[derived from HSE06 and from an estimate of the branch point (r2SCAN)] wurtzite-derived zinc silicon nitride: shifted branch-point energy relative to the conduction band minimum = -1.940 eV
[derived from HSE06 and from an estimate of the branch point (r2SCAN+rVV10)] Ba6SbP3 (P21/m): shifted branch-point energy relative to the conduction band minimum = -0.658 eV
[derived from HSE06 and from an estimate of the branch point (r2SCAN)] Sn5O2(PO4)2 (P-1): shifted branch-point energy relative to the conduction band minimum = -2.119 eV
[derived from HSE06 and from an estimate of the branch point (r2SCAN+rVV10)] In5P3S3 (Pmm2): shifted branch-point energy relative to the conduction band minimum = -0.832 eV
[derived from HSE06 and from an estimate of the branch point (r2SCAN)] zinc silicate phase IV: shifted branch-point energy relative to the conduction band minimum = -0.685 eV
[derived from HSE06 and from an estimate of the branch point (r2SCAN+rVV10)] InGa2N3 (Cmc21): shifted branch-point energy relative to the conduction band minimum = -0.102 eV
[derived from HSE06 and from an estimate of the branch point (r2SCAN)] zinc-blende ZnSe (F-43m): shifted branch-point energy relative to the conduction band minimum = -0.87 eV
[derived from HSE06 and from an estimate of the branch point (r2SCAN)] CdIn2GeN4 (I-42m): shifted branch-point energy relative to the conduction band minimum = 0.639 eV
[derived from HSE06 and from an estimate of the branch point (r2SCAN+rVV10)] ordered MgTe0.75Se0.25 (P-4m2): shifted branch-point energy relative to the conduction band minimum = -1.224 eV
[derived from HSE06 and from an estimate of the branch point (r2SCAN)] GaSiO3 (I41/a): shifted branch-point energy relative to the conduction band minimum = -1.776 eV
[derived from HSE06 and from an estimate of the branch point (r2SCAN+rVV10)] BaSiS3 (P21/c): shifted branch-point energy relative to the conduction band minimum = -2.053 eV
[derived from HSE06 and from an estimate of the branch point (r2SCAN)] SrGa2As2O7 (Pnma): shifted branch-point energy relative to the conduction band minimum = -2.396 eV
[derived from HSE06 and from an estimate of the branch point (r2SCAN)] MgHgSe2 (I-42d): shifted branch-point energy relative to the conduction band minimum = -0.079 eV
[derived from HSE06 and from an estimate of the branch point (r2SCAN+rVV10)] SrP3 (C2/m): shifted branch-point energy relative to the conduction band minimum = -0.918 eV
[derived from HSE06 and from an estimate of the branch point (r2SCAN)] ordered ZnTe0.125Se0.875 (F-43m): shifted branch-point energy relative to the conduction band minimum = -0.774 eV
[derived from HSE06 and from an estimate of the branch point (r2SCAN+rVV10)] ordered In0.25Al0.75Sb (P-43m): shifted branch-point energy relative to the conduction band minimum = -1.035 eV